We ran r2SCAN+U shifted to the HSE06 gap on Mg10FeO11 (P-1) and found that its refractive index n (λ → ∞) is 1.74, its ε_inf is 3.02, its index of refraction at 589 nm is 1.76, its long-wavelength birefringence is 0.003, its birefringence Δn at 589 nm is 0.003 and its Abbe coefficient is 56.

When C2H18CdN2O12S2 (P-1) is calculated with r2SCAN+rVV10 shifted to the HSE06 gap, the refractive index n (λ → ∞) is 1.54, the ε_inf is 2.38, the index of refraction at 589 nm is 1.55, the long-wavelength birefringence is 0.017, the birefringence Δn at 589 nm is 0.017 and the Abbe coefficient is 81.

We ran r2SCAN+rVV10 shifted to the HSE06 gap on Na3TeCl7 (Cm) and found that its refractive index n (λ → ∞) is 1.89, its ε_inf is 3.55, its index of refraction at 589 nm is 1.97, its long-wavelength birefringence is 0.056, its birefringence Δn at 589 nm is 0.066 and its Abbe coefficient is 13.

When BaBr2H6N2 (R-3m) is calculated with r2SCAN+rVV10 shifted to the HSE06 gap, the refractive index n (λ → ∞) is 1.75, the ε_inf is 3.08, the index of refraction at 589 nm is 1.78, the long-wavelength birefringence is 0.036, the birefringence Δn at 589 nm is 0.037 and the Abbe coefficient is 38.

When C5H7N3OS (P-1) is calculated with r2SCAN+rVV10 shifted to the HSE06 gap, the refractive index n (λ → ∞) is 1.78, the ε_inf is 3.16, the index of refraction at 589 nm is 1.82, the long-wavelength birefringence is 0.441, the birefringence Δn at 589 nm is 0.490 and the Abbe coefficient is 28.

We ran r2SCAN shifted to the HSE06 gap on CKO (I4/mmm) and found that its refractive index n (λ → ∞) is 1.69, its ε_inf is 2.86, its index of refraction at 589 nm is 1.72, its long-wavelength birefringence is 0.394, its birefringence Δn at 589 nm is 0.422 and its Abbe coefficient is 31.

We ran r2SCAN+U shifted to the HSE06 gap on MnO4Pd (P21/c) and found that its refractive index n (λ → ∞) is 3.25, its ε_inf is 10.5, its index of refraction at 589 nm is 3.62, its long-wavelength birefringence is 0.146, its birefringence Δn at 589 nm is 0.314 and its photon energy at which the direct absorption coefficient reaches 1 μm⁻¹ is 1.68 eV.

When gadolinite (Be2FeO10Si2Y2) is calculated with r2SCAN+U shifted to the HSE06 gap, the refractive index n (λ → ∞) is 1.81, the ε_inf is 3.29, the index of refraction at 589 nm is 1.83, the long-wavelength birefringence is 0.037, the birefringence Δn at 589 nm is 0.040 and the Abbe coefficient is 55.

When C14H15BrN2O2 (C2) is calculated with r2SCAN+rVV10 shifted to the HSE06 gap, the refractive index n (λ → ∞) is 1.76, the ε_inf is 3.09, the index of refraction at 589 nm is 1.81, the long-wavelength birefringence is 0.214, the birefringence Δn at 589 nm is 0.249 and the Abbe coefficient is 20.

We ran r2SCAN+rVV10 shifted to the HSE06 gap on C4H8N4O2 (P-1) and found that its refractive index n (λ → ∞) is 1.73, its ε_inf is 3.00, its index of refraction at 589 nm is 1.77, its long-wavelength birefringence is 0.431, its birefringence Δn at 589 nm is 0.483 and its Abbe coefficient is 25.

When MgO13Te6 (R-3) is calculated with r2SCAN shifted to the HSE06 gap, the refractive index n (λ → ∞) is 2.16, the ε_inf is 4.68, the index of refraction at 589 nm is 2.24, the long-wavelength birefringence is 0.083, the birefringence Δn at 589 nm is 0.104 and the Abbe coefficient is 21.

We ran r2SCAN+rVV10 shifted to the HSE06 gap on AgGe2AsSe6 (C2/c) and found that its refractive index n (λ → ∞) is 3.20, its ε_inf is 10.2, its index of refraction at 589 nm is 3.99, its long-wavelength birefringence is 0.463, its birefringence Δn at 589 nm is 1.026 and its photon energy at which the direct absorption coefficient reaches 1 μm⁻¹ is 1.68 eV.

When CsF6NaTc (P-31c) is calculated with r2SCAN shifted to the HSE06 gap, the refractive index n (λ → ∞) is 1.44, the ε_inf is 2.08, the index of refraction at 589 nm is 1.45, the long-wavelength birefringence is 0.003, the birefringence Δn at 589 nm is 0.004 and the Abbe coefficient is 60.

When C6H16BrN (P21) is calculated with r2SCAN+rVV10 shifted to the HSE06 gap, the refractive index n (λ → ∞) is 1.60, the ε_inf is 2.55, the index of refraction at 589 nm is 1.61, the long-wavelength birefringence is 0.013, the birefringence Δn at 589 nm is 0.014 and the Abbe coefficient is 53.

We ran r2SCAN shifted to the HSE06 gap on CuF9K3Pd2 (C2/m) and found that its refractive index n (λ → ∞) is 1.82, its ε_inf is 3.33, its index of refraction at 589 nm is 1.94, its long-wavelength birefringence is 0.066, its birefringence Δn at 589 nm is 0.068 and its Abbe coefficient is 7.8.

We ran r2SCAN shifted to the HSE06 gap on LuAgOTe (P4/nmm) and found that its refractive index n (λ → ∞) is 2.85, its ε_inf is 8.10, its index of refraction at 589 nm is 3.29, its long-wavelength birefringence is 0.093, its birefringence Δn at 589 nm is 0.128 and its photon energy at which the direct absorption coefficient reaches 1 μm⁻¹ is 2.00 eV.